AlInP2 [No. 115], interstitial potassium (K_i); HSE06; nearest-neighbor K-Al distance (charge state +1) 2.72 Å